Q: What does binary-encounter-Bethe (BEB) theory on G0W0 levels//ωB97X-D3(BJ) give for gaseous WFCl (name: chlorofluorotungsten) (remark: not checked against measurements; a ground state's spin is unsure)?
A: The σ_ion (total, electron impact, 8 eV) is 0.0366 Å², the σ_ion (total, electron impact, 10 eV) is 0.459 Å², the σ_ion (total, electron impact, 12 eV) is 1.15 Å², the σ_ion (total, electron impact, 15 eV) is 2.37 Å², the σ_ion (total, electron impact, 20 eV) is 4.62 Å² and the σ_ion (total, electron impact, 30 eV) is 7.49 Å².

Task: estimate the binary-encounter-Bethe (BEB) theory on G0W0 levels//ωB97X-D3(BJ) result for gaseous Rh(CO)(NH3) (name: ammine(carbonyl)rhodium) (remark: not checked against measurements).
Answer: σ_ion (total, electron impact, 8 eV) 0.268 Å², σ_ion (total, electron impact, 10 eV) 1.38 Å², σ_ion (total, electron impact, 12 eV) 2.59 Å², σ_ion (total, electron impact, 15 eV) 4.23 Å², σ_ion (total, electron impact, 20 eV) 6.97 Å² and σ_ion (total, electron impact, 30 eV) 10.8 Å²

Q: What does binary-encounter-Bethe (BEB) theory on G0W0 levels//ωB97X-D3(BJ) give for gaseous IrCp(CO)2 (name: dicarbonyl(cyclopentadienyl)iridium) (remark: not checked against measurements)?
A: The σ_ion (total, electron impact, 8 eV) is 0.0845 Å², the σ_ion (total, electron impact, 10 eV) is 0.817 Å², the σ_ion (total, electron impact, 12 eV) is 2.19 Å², the σ_ion (total, electron impact, 15 eV) is 4.45 Å², the σ_ion (total, electron impact, 20 eV) is 9.33 Å² and the σ_ion (total, electron impact, 30 eV) is 16.7 Å².

Task: estimate the binary-encounter-Bethe (BEB) theory on G0W0 levels//ωB97X-D3(BJ) result for gaseous Ge(dmamp)2 (name: bis(1-dimethylamino-2-methyl-2-propoxo)germanium) (remark: not checked against measurements).
Answer: σ_ion (total, electron impact, 8 eV) 0.161 Å², σ_ion (total, electron impact, 10 eV) 1.04 Å², σ_ion (total, electron impact, 12 eV) 2.75 Å², σ_ion (total, electron impact, 15 eV) 7.48 Å², σ_ion (total, electron impact, 20 eV) 18.1 Å² and σ_ion (total, electron impact, 30 eV) 33.4 Å²